Calculated properties

A neutral Ir vacancy (VIr) in quasi-skutterudite Sr<sub>3</sub>Ir<sub>4</sub>Sn<sub>13</sub> (Ir-rich chemical potentials) was studied in r²SCAN (remark: Another defect let the crystal relax to a form that is 3 meV per atom lower, so the crystal may be unstable, though in a metal so small a gain may come from the sampling of k-points), where its formation enthalpy equals 2.0 eV.